Simulation summary

AuGeAsTe (R3m), (01-12)-oriented surface by the study of adsorption in HSE06 (starting from r2SCAN+rVV10's structures) (remark: on one of two sides that nearly tie) -> ΔE_ads(COOH) at the HSE06 level -0.94 eV
Ni₂SnTe₂ (P6₃/mmc), (0001)-oriented surface by the study of adsorption in HSE06 (starting from r2SCAN's structures) -> ΔE_ads(COOH) at the HSE06 level 0.21 eV, ΔE_ads(HCOO) at the HSE06 level 0.31 eV, E_ads(COOH) − E_ads(HCOO) (HSE06) -0.10 eV
Ni2BeAl (Fm-3m), (110) surface by the study of adsorption in HSE06 (starting from r2SCAN's structures) -> ΔE_ads(COOH) at the HSE06 level -1.39 eV, ΔE_ads(HCOO) at the HSE06 level -1.84 eV, E_ads(COOH) − E_ads(HCOO) (HSE06) 0.45 eV
Ni₈Sn₄AsTe₇ (P6₃mc), (0001)-oriented surface by the study of adsorption in HSE06 (starting from r2SCAN's structures) -> ΔE_ads(COOH) at the HSE06 level -0.57 eV, ΔE_ads(HCOO) at the HSE06 level -0.64 eV, E_ads(COOH) − E_ads(HCOO) (HSE06) 0.08 eV
ReAu₅Bi₃Sb₃As₆ (P-3), (10-11)-oriented surface by the study of adsorption in HSE06 (starting from r2SCAN's structures) -> ΔE_ads(COOH) at the HSE06 level -0.52 eV